Computed values

We ran HSE06 on Ti4WPd3 [P4/mmm] and found that its calculated E_gap is 0.00 eV.

We ran DD-r2SCANH on Cs2 F6 In1 Li1 [P-3m1, #164] (+1.5% [11-20]/[0001] shear strain) and found that its calculated E_gap is 11.21 eV.

We ran TM on Cl6 In2 Zr1 [P-3m1, #164] and found that its calculated E_gap is 2.52 eV.

We ran HSEsol on Al1 As2 In2 P1 [Cm, #8] and found that its calculated E_gap is 1.33 eV.

When Se2 Te2 Ti1 Zr1 [P3m1, #156] is calculated with HSE06, the calculated E_gap is 0.00 eV.

We ran PBEsol on Al3 As2 In1 P2 [Cmm2, #35] and found that its calculated E_gap is 1.28 eV.

In experiments on SiC (phase not stated) at ambient pressure, the band gap is 3.26 eV. When 10H-SiC [P3m1] (at 8 GPa) is calculated with HSE06, the calculated E_gap is 2.93 eV.

We ran HSE06 on Sr2GeO4 (strontium orthogermanate) [Ama2, #40] (-1% equibiaxial strain in (010)) and found that its calculated E_gap is 4.95 eV.